First-principles data

At the GGA-PBEsol level, monoclinic Br3 Li1 Pb1 in P21/m shows an orientationally averaged electronic relative permittivity ε_r,∞ of 4.045 and an isotropically averaged refractive index n(λ → ∞) of 2.011. At the SOGGA11 level, trigonal Ir2 Mg1 Sn2 in P-3m1 shows a c-axis resistivity–mean free path product of 19.56 10⁻¹⁶ Ω m².